| compound | symmetry | functional | remark | DOS within ~0.4 eV of E<sub>F</sub> [states/eV per atom] |
|---|---|---|---|---|
| Co<sub>3</sub>NiSi<sub>8</sub> | Pm-3m | PBE | doubtful | 0.289 |